Simulation summary

Formula & Functional & Remark & Result \\
\hline
amorphous Hf54Sc35Sr11 oxide & r²SCAN+rVV10 & a learned potential made the glass & density 7.031 g/cm³; Young's modulus 128 GPa; mean coordination of the cations 6.16; mean bond length 2.160 Å; formation energy -3.72 eV/atom \\
non-crystalline Se$_{60}$Sb$_{23}$Ga$_{17}$ & r²SCAN+rVV10 & a learned potential made the glass & density 5.002 g/cm³; Young's modulus 24.3 GPa; mean coordination 2.81; mean bond length 2.539 Å; formation energy -0.372 eV/atom \\
non-crystalline SiO$_{2}$-B$_{2}$O$_{3}$-Al$_{2}$O$_{3}$-TiO$_{2}$ (molar ratio 72:12.8:9.1:6.1) & r²SCAN+rVV10 & a learned potential made the glass & density 2.276 g/cm³; Young's modulus 58.1 GPa; mean coordination of the cations 3.80; mean bond length 1.609 Å; formation energy -2.90 eV/atom \\
non-crystalline B$_{2}$O$_{3}$-P$_{2}$O$_{5}$-SiO$_{2}$ (molar ratio 43.8:21.5:34.7) & r²SCAN+rVV10 & a learned potential made the glass & density 2.239 g/cm³; Young's modulus 47.6 GPa; mean coordination of the cations 3.59; mean bond length 1.481 Å; formation energy -2.53 eV/atom \\
non-crystalline SiO$_{2}$-La$_{2}$O$_{3}$-MgO (molar ratio 85.4:8.1:6.5) & a learned potential & - & density 2.879 g/cm³; number density 66.80 atoms/nm³; mean coordination of the cations 4.414 \\
non-crystalline SiO$_{2}$-Y$_{2}$O$_{3}$ (molar ratio 95.8:4.2) & a learned potential & - & density 2.371 g/cm³; number density 65.70 atoms/nm³; mean coordination of the cations 4.139 \\
a-Fe$_{62}$B$_{26}$Co$_{12}$ & DFT-r2SCAN & a learned potential made the glass & density 7.360 g/cm³; mean coordination 11.9; mean bond length 2.427 Å; formation energy -0.000376 eV/atom \\
amorphous Ti59Al18Zr18Si5 oxide & r²SCAN+rVV10 & a learned potential made the glass & density 3.983 g/cm³; Young's modulus 119 GPa; mean coordination of the cations 5.51; mean bond length 1.951 Å; formation energy -3.31 eV/atom \\